{"formula": "PtNi3S6", "sg": "R-3", "case": "R-3 order with 12% unlike pairs", "xc": "SOGGA", "remark": "doubtful: it includes the strain energy of another functional's geometry", "ΔE relative to the R3 configuration [meV per atom]": 9.183}
{"formula": "scandium indium sulfide ScIn3S6", "sg": "#155", "case": "R32-type order, 38% pairs of dissimilar atoms", "xc": "PET-MAD-S 1.6 (machine-learned potential)", "ΔE relative to the R3 configuration [meV per atom]": -5.793}
{"formula": "titanium zirconium tin sulfide TiZrSnS6", "sg": "#148", "case": "R-3-type order, 0% pairs of dissimilar atoms", "xc": "vdW-DF", "remark": "doubtful: it includes the strain energy of another functional's geometry", "ΔE relative to the R3 configuration [meV per atom]": -2.761}